We ran r2SCAN+U+rVV10 on MnPmCsBr₆ in P312, no. 149 and found that its site moments without 4f moments (Mn) is 4.57 μB.
When TmCuB5O10 in Ibam is calculated with r2SCAN+U, the site moments without 4f moments (Cu) is 0.74 μB.
We ran r2SCAN meta-GGA on Fe₂SmGe₂ in I4/mmm, no. 139 and found that its site moments without 4f moments (Fe) is 2.79 μB and its site moments without 4f moments (Ge) is -0.06 μB.
We ran r2SCAN+rVV10 on PaHo₂Rb₂Se₆ in C2/m, no. 12 and found that its site moments without 4f moments (Pa) is 0.97 μB.
When PuTb₃Cs₃S₈ in R3̄m, no. 166 is calculated with r2SCAN+rVV10, the site moments without 4f moments (Pu) is 4.00 μB.
We ran r2SCAN+rVV10 on anti-Th3P4-type Bi₃Pr₄ and found that its site moments without 4f moments (Pr) is 0.27 μB and its site moments without 4f moments (Bi) is -0.03 μB.
When HoTiGe in P4/nmm is calculated with r2SCAN meta-GGA, the site moments without 4f moments (Ho) is -0.15 μB and the site moments without 4f moments (Ti) is 0.73 μB.
We ran r2SCAN meta-GGA on Fe₂TbGe₂ in I4/mmm, no. 139 and found that its site moments without 4f moments (Fe) is 2.77 μB and its site moments without 4f moments (Ge) is -0.05 μB.
When Rh₃Ho₅ in P6₃/mcm, no. 193 is calculated with r2SCAN meta-GGA, the site moments without 4f moments (Rh) is 0.03 μB.
When Fe₈V₄Tb in I4/mmm, no. 139 is calculated with r2SCAN meta-GGA, the site moments without 4f moments (Tb) is -0.29 μB and the site moments without 4f moments (V) is -1.38 μB.
We ran r2SCAN+U on HoCoB5O10 in P21/c and found that its site moments without 4f moments (Co) is 2.62 μB.
We ran r2SCAN+U+rVV10 on CrHoBr₆ in C2, no. 5 and found that its site moments without 4f moments (Cr) is 2.91 μB.